Calculated properties

* TiVCN in P4mm, no. 99: r²SCAN density 5.583 g/cm³, mean distance to the nearest neighbour 2.065 Å, lattice constant a 2.972 Å, lattice constant c 8.406 Å, mean distance from the V site to its 6 nearest neighbours 2.103 Å
* Ga₃SeS in P2/m, no. 10: r²SCAN density 5.255 g/cm³, mean distance to the nearest neighbour 2.607 Å, lattice constant a 6.556 Å, lattice constant b 3.744 Å, lattice constant c 8.537 Å, β of the conventional cell 105.1 °
* Pb₄CdTe₂Se₃ in Cm, no. 8: r²SCAN density 7.685 g/cm³, mean distance to the nearest neighbour 2.909 Å, lattice constant a 13.82 Å, lattice constant b 6.237 Å, lattice constant c 9.852 Å, β of the conventional cell 133.2 °
* AlGaSb₂ in P3m1, no. 156, 3 + 3 superlattice: r²SCAN density 4.845 g/cm³, mean distance to the nearest neighbour 2.661 Å, lattice constant a 4.354 Å, lattice constant c 21.30 Å, mean distance from Ga to its 4 nearest neighbours 2.661 Å, mean distance from Al to its 4 nearest neighbours 2.670 Å
* Na₂H₂S in C2/c, no. 15: r²SCAN density 1.823 g/cm³, mean distance to the nearest neighbour 1.939 Å, lattice constant a 8.232 Å, lattice constant b 4.659 Å, lattice constant c 8.133 Å, β of the conventional cell 110.7 °
* V2MoCr in Fm-3m, +0.75% uniaxial strain along [110]: r²SCAN density 7.821 g/cm³, mean distance to the nearest neighbour 2.571 Å, shortest distance from V to its first shell of neighbours 2.570 Å, longest distance from V to its first shell of neighbours 2.595 Å
* MgLaPd₂Al in I-4m2, no. 119: GGA-PBEsol density 6.665 g/cm³, mean distance to the nearest neighbour 2.725 Å, lattice constant a 4.151 Å, lattice constant c 11.66 Å, mean distance from the Pd site to its 5 nearest neighbours 2.619 Å
* CuZn₆ in Fm-3m, no. 225: r²SCAN density 7.360 g/cm³, mean distance to the nearest neighbour 2.629 Å, lattice constant a 7.437 Å, mean distance from the Cu site to its 12 nearest neighbours 2.629 Å
* hexagonal Li3P in P63/mmc: GGA-PBEsol density 1.500 g/cm³, mean distance to the nearest neighbour 2.458 Å, lattice constant a 4.201 Å, lattice constant c 7.505 Å, mean distance from the Li site to its first shell of neighbours 2.669 Å; vs lab value: density = 1.43 g/cm³ (hexagonal), a = 4.264 Å (hexagonal)
* Ag₅AuCu₂ in I4/mmm, no. 139: r²SCAN density 11.25 g/cm³, mean distance to the nearest neighbour 2.809 Å, lattice constant a 5.617 Å, lattice constant c 8.074 Å, mean distance from the Ag site to its 12 nearest neighbours 2.824 Å
* lithium zinc nitride in R3m, no. 160: r²SCAN density 4.053 g/cm³, mean distance to the nearest neighbour 1.981 Å, lattice constant a 2.765 Å, lattice constant c 32.04 Å, mean distance from the Zn site to its 12 nearest neighbours 2.785 Å; vs lab value: LiZnN (antifluorite type, F-43m): density = 4.61 g/cm³
* monochlorosilane in Pmn2₁, no. 31: HSE06+D3 density 1.308 g/cm³, mean distance to the nearest neighbour 1.592 Å, lattice constant a 6.502 Å, lattice constant b 5.675 Å, lattice constant c 4.580 Å, mean distance from the Cl site to its first shell of neighbours 2.060 Å
* AuCu₂In in P4/mmm, no. 123: r²SCAN density 11.88 g/cm³, mean distance to the nearest neighbour 2.751 Å, lattice constant a 4.070 Å, lattice constant c 3.704 Å, mean distance from the Cu site to its 12 nearest neighbours 2.794 Å
* CuSnSb in Pmn2₁, no. 31: r²SCAN density 7.402 g/cm³, mean distance to the nearest neighbour 2.593 Å, lattice constant a 4.019 Å, lattice constant b 5.151 Å, lattice constant c 6.588 Å, mean distance from the Cu site to its 6 nearest neighbours 2.638 Å
* ScInN₂ in P-4m2, no. 115: r²SCAN density 5.200 g/cm³, mean distance to the nearest neighbour 2.118 Å, mean distance from In to its 4 nearest neighbours 2.172 Å, mean distance from Sc to its 4 nearest neighbours 2.101 Å
* In₆As₅Sb in P-4m2, no. 115: r²SCAN density 5.544 g/cm³, mean distance to the nearest neighbour 2.668 Å, lattice constant a 4.378 Å, lattice constant c 18.52 Å, mean distance from the In site to its 4 nearest neighbours 2.679 Å
* LiBaBi in P4/nmm, no. 129: HSE density 6.010 g/cm³, mean distance to the nearest neighbour 3.158 Å, lattice constant a 5.029 Å, lattice constant c 7.720 Å, mean distance from the Bi site to its 4 nearest neighbours 2.995 Å
* Zr₂AuGa in I4/mmm, no. 139: GGA-PBEsol density 10.04 g/cm³, mean distance to the nearest neighbour 2.948 Å, lattice constant a 4.278 Å, lattice constant c 8.112 Å, mean distance from the Ga site to its 12 nearest neighbours 2.974 Å
* HfZrInN in P-3m1, no. 164: r²SCAN density 9.674 g/cm³, mean distance to the nearest neighbour 2.466 Å, lattice constant a 3.265 Å, lattice constant c 14.82 Å, mean distance from the Zr site to its 3 nearest neighbours 2.271 Å
* Ti3Al5 in P4/mmm: r²SCAN density 3.606 g/cm³, mean distance to the nearest neighbour 2.791 Å, lattice constant a 2.864 Å, lattice constant c 15.64 Å, mean distance from the Al site to its first shell of neighbours 2.906 Å
* CdHgS2 in P-4m2, 1 + 1 superlattice: r²SCAN density 6.090 g/cm³, mean distance to the nearest neighbour 2.550 Å, lattice constant a 4.182 Å, lattice constant c 5.881 Å, mean distance from Cd to its 4 nearest neighbours 2.545 Å, mean distance from Hg to its 4 nearest neighbours 2.568 Å
* RuPtGaGe in F-43m: r²SCAN density 12.68 g/cm³, mean distance to the nearest neighbour 2.652 Å, lattice constant a 6.124 Å, mean distance from the Pt site to its 8 nearest neighbours 2.652 Å
* CaMg₂Te₃ in Immm, no. 71: GGA-PBEsol density 4.728 g/cm³, mean distance to the nearest neighbour 2.956 Å, lattice constant a 4.255 Å, lattice constant b 6.086 Å, lattice constant c 12.79 Å, mean distance from the Te site to its 6 nearest neighbours 3.024 Å
* Ca₂HfZrO₆ in C2/m, no. 12: HSE density 5.898 g/cm³, mean distance to the nearest neighbour 2.133 Å, lattice constant a 10.40 Å, lattice constant b 3.161 Å, lattice constant c 7.636 Å, β of the conventional cell 90.08 °